Simulation summary

| formula | space group | case | method | remark | result |
|---|---|---|---|---|---|
| 2H-AlN | - | yttrium–vacancy defect pair (Y<sub>Al</sub>–V<sub>Al</sub>), charge 0, spin 3/2, about Cs symmetry, nucleus: Al with 4 N at 1.87 to 1.89 Å, 1.87 Å from the atom with the most spin, mean of 2 alike | DFT-HSE06 | - | quadrupole coupling eQVzz/h of ²⁷Al -3.31 MHz; field-gradient asymmetry η 0.61; net spin on the atom (in its Voronoi cell) 0.000 electrons; net s spin on the atom (in its PAW sphere) -0.003 electrons; net p spin on the atom (in its PAW sphere) -0.005 electrons; net d spin on the atom (in its PAW sphere) 0.004 electrons |
| alpha-Al2O3 | R-3c | Ru on Al's site, charge -2, spin 1/2, about C1 symmetry, nucleus: Al with 6 O at 1.75 to 2.02 Å, 3.53 Å from the atom with the most spin | DD-PBE0 on HSE06 geometries | this charge is never the stable one | quadrupole coupling eQVzz/h of ²⁷Al -8.91 MHz; net spin on the atom (in its Voronoi cell) 0.001 electrons |